Calculations on a (120)-oriented surface of bridgmanite (MgSiO$_3$) [Pnma] with r2SCAN meta-GGA yield an ionization potential of 7.36 eV.

With r2SCAN+rVV10, we obtain for trigonal Sr$_2$Bi$_2$Te$_5$ (0001) [P$\bar{3}$m1] an ionization potential of 5.99 eV.

With r2SCAN+rVV10, we obtain for monoclinic Ca$_3$MoO$_6$ (112) [P2$_1$/c] an ionization potential of 5.70 eV.

Calculations on trigonal BiSnTe$_3$ (0001) [P$\bar{3}$1m] with r2SCAN+rVV10 yield an ionization potential of 5.14 eV.

Calculations on tetragonal Zn$_2$SiO$_4$ (110) [I$\bar{4}$2d] with r2SCAN meta-GGA yield an ionization potential of 7.93 eV.

With r2SCAN+rVV10, we obtain for monoclinic K$_3$GeTe$_3$ (010) [C2/c] an ionization potential of 3.56 eV.

With r2SCAN meta-GGA, we obtain for tetragonal Ba$_3$In$_2$O$_6$ (001) [I4/mmm] an ionization potential of 4.40 eV.

With r2SCAN meta-GGA, we obtain for the (001) surface of Ba2PdO3 [Immm] an ionization potential of 2.38 eV.

Calculations on rhombohedral CdIn$_4$As$_4$S (11$\bar{2}$0) [R3m] with r2SCAN+rVV10 yield an ionization potential of 5.23 eV.

With r2SCAN+rVV10, we obtain for tetragonal KTl(CN)$_4$ (100) [I4$_1$/a] an ionization potential of 5.99 eV.

With r2SCAN+rVV10, we obtain for monoclinic Ag$_2$CdSiTe$_2$S$_2$ (100) [C2] an ionization potential of 5.00 eV.

Calculations on monoclinic Mg$_2$Si$_2$AsP$_3$ (30$\bar{1}$) [C2] with r2SCAN meta-GGA yield an ionization potential of 5.45 eV.

Calculations on alpha-ZnP$_2$ (001) [P4$_3$2$_1$2] with r2SCAN meta-GGA yield an ionization potential of 5.16 eV.

Calculations on the (102) surface of MgSnAsP [I212121] with r2SCAN meta-GGA yield an ionization potential of 5.36 eV.

With r2SCAN meta-GGA, we obtain for the (010) surface of AlTaO4 [Cmmm] an ionization potential of 7.46 eV.

Calculations on tetragonal ordered Mg$_{0.2}$Zn$_{0.8}$Te (120) [I$\bar{4}$] with r2SCAN meta-GGA yield an ionization potential of 5.55 eV.